DFT results

Zr4GeSi7 (space group C2), on the lattice of Ti4GeSi7 by revTPSS -> density of states N(E) averaged over approximately EF ± 0.4 eV 0.301 states/eV per atom
GeSi9C2 (space group #6) by PBEsol -> density of states N(E) averaged over approximately EF ± 0.4 eV 0.102 states/eV per atom
TiNb7N8 (space group #10) by PBEsol -> density of states N(E) averaged over approximately EF ± 0.4 eV 0.412 states/eV per atom
Li3Ti8O16 (space group #115), +1.5% axial strain in the [001] direction by optB88-vdW -> density of states N(E) averaged over approximately EF ± 0.4 eV 0.291 states/eV per atom
Ta2W2S5Se3 (space group Cm), +3% biaxial strain in the (100) plane by RPBE -> density of states N(E) averaged over approximately EF ± 0.4 eV 0.391 states/eV per atom
NbCr4MoC6 (space group P-6m2), on the lattice of NbW4MoC6 by PBE -> density of states N(E) averaged over approximately EF ± 0.4 eV 0.546 states/eV per atom
W3MoSi8 (space group C2/m), -2.25% uniaxial strain along [100] by r2SCAN+rVV10 -> density of states N(E) averaged over approximately EF ± 0.4 eV 0.096 states/eV per atom
vanadium mononitride (space group #139), in the CrN lattice by PBEsol -> density of states N(E) averaged over approximately EF ± 0.4 eV 0.856 states/eV per atom, maximum spin magnetic moment on a single atom 0.000 μ_B
TaSi5C6 (space group P3m1), -2.4% biaxial strain in the (11-20) plane by GFN1-xTB (tight binding) -> density of states N(E) averaged over approximately EF ± 0.4 eV 0.217 states/eV per atom, strain energy per atom 16.99 meV atom⁻¹, mean biaxial stress (tension positive) -9.949 GPa
Pd4PbSi (space group #59), in the Pd4GeSi lattice by r²SCAN -> density of states N(E) averaged over approximately EF ± 0.4 eV 0.387 states/eV per atom
NbMo3Se8 (space group #25), ε_biax = -1.5% in the (001) plane by vdW-DF2 (remark: doubtful) -> density of states N(E) averaged over approximately EF ± 0.4 eV 0.276 states/eV per atom
MnFe3Ni12 (space group P4/mmm) by PBEsol -> density of states N(E) averaged over approximately EF ± 0.4 eV 0.841 states/eV per atom, spin polarization P close to the Fermi level -38.38 %, maximum spin magnetic moment on a single atom 3.128 μ_B